formula	space group	theory	hyperbolic window width [eV]	absorptive part ε_2 of the interband dielectric function averaged from 800 to 2500 nm
Nb12P7	P-6	r²SCAN	0.00	55
HfZr3Zn2	P4/mmm	r²SCAN	0.00	39
tetragonal La-Cu-Zn compound LaCu4Zn2	I4/mmm, tetragonal	r²SCAN	0.00	37
Zr4PtZn	I422	r²SCAN	0.00	59